| Compound | Symmetry | Case | Theory | Remark | Result |
|---|---|---|---|---|---|
| Cs2LuF5 | Cmcm | - | r2SCAN | - | average volume per atom 24.2 Å³/atom |
| Mg2HfSn2Se8 | P2_1 | (001) surface plane | r²SCAN+rVV10 | - | surface formation energy 0.30 J m⁻² |
| CuCrO4 (copper(II) chromate) | P2_1/c | (101) surface plane | HSE06, as a correction to r²SCAN+rVV10 | about 0.4 eV more on a face of like energy | ionization energy (HSE06) 8.11 eV; E_vac − E_CBM (HSE06, most stable face) 5.21 eV |
| NdPaO4 | Fd-3m | - | r2SCAN | - | formation enthalpy -3.94 eV atom⁻¹ |
| TaNbRe2 | Fm-3m | - | PBEsol | - | bulk modulus 295 GPa |
| CaScHf3N5 | C2/m | - | r2SCAN | - | ρ 9.51 g/cm3; E_compound − E_competing phases 0 meV/atom; cohesive energy of the solid 6.88 eV atom⁻¹; Fermi-level density of states 0.18 per eV per atom |
| Mg3AsP | P3m1 | - | HSE06 | - | computed bandgap energy 1.70 eV |
| Cs7LiPt4Br8Cl16 | P-4m2 | - | HSEsol | - | ρ 4.36 g/cm3; E_compound − E_competing phases 21 meV/atom |
| Cs3Ag2H4Br4F5 | P-42m | - | r²SCAN+rVV10 | - | rigidity modulus 7 GPa; Young's modulus (Y) 18 GPa |
| Co2Sb3As3 | R-3 | - | r²SCAN+rVV10 | - | formation enthalpy -0.21 eV atom⁻¹ |
| Li2CuNbS4 | P-42m | - | r2SCAN | - | formation enthalpy -1.11 eV atom⁻¹ |
| RaZrO3 | Pm-3m | - | r²SCAN+rVV10 | - | bulk modulus 165 GPa |